Formula & System & Theory & Remark & Result \\
\hline
Ge(001)–GeO$_{2}$ interface & Ge atom (bonded to 4 O at 1.74 to 1.76 Å; 5.4 Å into the amorphous GeO2 from the interface) in a stack & r2SCAN ΔSCF on HSE06 geometries & atoms' shifts narrowly missed their lab check; one small model of the interface; includes this model's interface dipole & Ge 2p core-level shift with respect to the mean binding energy in the germanium interior 2.28 eV \\
α-quartz germanium(IV) oxide & F–F defect pair (F$_{\mathrm{O}}$–F$_{\mathrm{O}}$), charge 0, atom: Ge with 2 O at 1.76 to 1.78 Å, 1 F at 1.78 Å and 1 Ge at 2.46 Å, 1.1 Å from the defect & HSE06 ΔSCF on r2SCAN geometries & such values missed their lab check & Ge 2p core-level binding energy shift from the defect-free crystal -0.09 eV \\